Simulation summary

a shorted capacitor of polar (Pca21) HfO2 (001) between Mo-ended MoN(0001) electrodes, 8 cation planes thick, NiAs-type MoN strained to fit the film, abrupt single-domain model, polarization counted from cubic fluorite, at the interface that the polarization points toward; r²SCAN+rVV10 (remark: not checked against measurements; the electrode is strained by up to 5.7%); O(film)–Mo(electrode) contacts per unit interface area 10.2 per nm²; closest O(film)···Mo(electrode) contact 2.08 angstrom; mean contact distance between the film's oxygen and the electrode's molybdenum atoms 2.17 angstrom; Hf(film)–Mo(electrode) contacts per unit interface area 26.7 per nm²; closest Hf(film)···Mo(electrode) contact 2.77 angstrom; mean contact distance between the film's hafnium and the electrode's molybdenum atoms 3.21 angstrom
shorted FeCAP made of (001)-oriented Pca21 Hf₀.₅Zr₀.₅O₂ and Mo(110) electrodes, 8 cation planes thick, ordered alloy, bcc Mo strained to fit the film, abrupt single-domain model, polarization counted from cubic fluorite, with W in place of all the outermost cations and 1 O added for each outermost cation at its top interface, polarized toward the top interface, at the interface that the polarization points toward; r²SCAN+rVV10 (remark: not checked against measurements); O(film)–Mo(electrode) contacts per unit interface area 26.5 per nm²; closest O(film)···Mo(electrode) contact 2.02 angstrom; mean contact distance between the film's oxygen and the electrode's molybdenum atoms 2.17 angstrom; W(film)–Mo(electrode) contacts per unit interface area 26.5 per nm²; closest W(film)···Mo(electrode) contact 2.72 angstrom; mean contact distance between the film's tungsten and the electrode's molybdenum atoms 3.22 angstrom
MFM capacitor at V = 0 (film: Pca21 ZrO₂ (111), both electrodes: MoN (0001) with Mo termination), 6 cation planes thick, NiAs-type MoN strained to fit the film, abrupt single-domain model, polarization counted from cubic fluorite, at the interface that the polarization points away from; r²SCAN+rVV10 (remark: not checked against measurements; the film became distorted at an interface); O(film)–Mo(electrode) contacts per unit interface area 15.3 per nm²; closest O(film)···Mo(electrode) contact 2.02 angstrom; mean contact distance between the film's oxygen and the electrode's molybdenum atoms 2.20 angstrom; Zr(film)–Mo(electrode) contacts per unit interface area 30.6 per nm²; closest Zr(film)···Mo(electrode) contact 2.97 angstrom; mean contact distance between the film's zirconium and the electrode's molybdenum atoms 3.36 angstrom
t-phase (P42/nmc) HfO₂(100) capacitor with shorted top and bottom Mo(110) electrodes, 8 cation planes thick, clamped to the polar phase's lattice, pseudocubic indices, fourfold axis in the plane along the polar phase's long axis, bcc Mo strained to fit the film, abrupt single-domain model, at the wider of its two interfaces; r²SCAN+rVV10 (remark: not checked against measurements; the film reconstructed here); O(film)–Mo(electrode) contacts per unit interface area 16.6 per nm²; closest O(film)···Mo(electrode) contact 2.11 angstrom; mean contact distance between the film's oxygen and the electrode's molybdenum atoms 2.18 angstrom; Hf(film)–Mo(electrode) contacts per unit interface area 29.3 per nm²; closest Hf(film)···Mo(electrode) contact 2.89 angstrom; mean contact distance between the film's hafnium and the electrode's molybdenum atoms 3.35 angstrom
P4mm PbTiO₃(001) slab between two MoO₂-terminated SrMoO₃(001) electrodes held at the same potential, 17 cation planes thick, ending in PbO, cubic perovskite SrMoO3 strained to fit the film, abrupt single-domain model, at the interface that the polarization points away from; r²SCAN+rVV10 (remark: not checked against measurements); O(film)–Mo(electrode) contacts per unit interface area 6.6 per nm²; closest O(film)···Mo(electrode) contact 1.95 angstrom; mean contact distance between the film's oxygen and the electrode's molybdenum atoms 1.95 angstrom; Pb(film)–Mo(electrode) contacts per unit interface area 26.6 per nm²; closest Pb(film)···Mo(electrode) contact 3.59 angstrom; mean contact distance between the film's lead and the electrode's molybdenum atoms 3.59 angstrom